First-principles data

We ran LDA on Cu<sub>2</sub>NiPbS<sub>4</sub> in I-4 (uniaxial strain ε = +1.6% along [001]) and found that its density of electronic states g(E) within roughly 0.2 eV on either side of the Fermi level is 0.694 states/eV per atom.

We ran revPBE on WMoGeSi<sub>3</sub> in Cm and found that its density of electronic states g(E) within roughly 0.2 eV on either side of the Fermi level is 0.099 states/eV per atom.

When TiW<sub>3</sub> in P2/m (uniaxial strain ε = -1.5% along [001]) is calculated with PBE, the density of electronic states g(E) within roughly 0.2 eV on either side of the Fermi level is 0.823 states/eV per atom, the strain energy E<sub>s</sub> is 2.669 meV/atom and the uniaxial tensile stress (negative in compression) is -3.903 GPa.

When NbWS<sub>4</sub> in P-6m2 is calculated with PBEsol, the density of electronic states g(E) within roughly 0.2 eV on either side of the Fermi level is 0.420 states/eV per atom.

We ran LDA on FeMn<sub>2</sub>CSn in P4/mmm and found that its density of electronic states g(E) within roughly 0.2 eV on either side of the Fermi level is 1.034 states/eV per atom, its degree of spin polarisation around E<sub>F</sub> is -41.88 % and its largest on-site spin moment is 1.081 μB.

When C15 ZrV2 in Fd-3m is calculated with WC, the density of electronic states g(E) within roughly 0.2 eV on either side of the Fermi level is 1.861 states/eV per atom.

When TiRuNiAl in P4mm is calculated with PBEsol, the density of electronic states g(E) within roughly 0.2 eV on either side of the Fermi level is 0.364 states/eV per atom, the mean carrier speed at the Fermi energy is 3.953 10⁵ m/s, the direction-averaged Drude plasma frequency is 3.613 eV, the in-plane Drude plasma frequency is 4.278 eV, the bulk resistivity × MFP, directional mean is 17.03 10⁻¹⁶ Ω m² and the (ρλ)_ab is 12.02 10⁻¹⁶ Ω m².

We ran revPBE on LiRhIn<sub>2</sub> in Fm-3m and found that its density of electronic states g(E) within roughly 0.2 eV on either side of the Fermi level is 0.381 states/eV per atom and its mean carrier speed at the Fermi energy is 8.841 10⁵ m/s.

We ran r²SCAN+rVV10 on B2 CoFe in Pm-3m and found that its density of electronic states g(E) within roughly 0.2 eV on either side of the Fermi level is 0.348 states/eV per atom, its mean carrier speed at the Fermi energy is 6.588 10⁵ m/s, its degree of spin polarisation around E<sub>F</sub> is -25.36 % and its largest on-site spin moment is 3.018 μB. Measurements on it find an ordered moment of 3 μB (B2, for Fe, ordered alloy, approximate value, polarised neutron diffraction).

When CuMg<sub>4</sub>As<sub>3</sub> in P-6m2 (at a pressure of 6 GPa) is calculated with PBEsol, the density of electronic states g(E) within roughly 0.2 eV on either side of the Fermi level is 0.272 states/eV per atom.

We ran PBEsol on Li<sub>2</sub>F in P-3m1 and found that its density of electronic states g(E) within roughly 0.2 eV on either side of the Fermi level is 0.135 states/eV per atom.

We ran PBEsol on perovskite MgCNi<sub>3</sub> and found that its density of electronic states g(E) within roughly 0.2 eV on either side of the Fermi level is 0.880 states/eV per atom.